tetragonal MgHfO₃ (No. 99) by DFT-PBEsol => ΔEf -3.0 eV atom⁻¹
trigonal Ga₅AlP₃As₃ (No. 156) by DFT-r2SCAN => ΔEf -0.5 eV atom⁻¹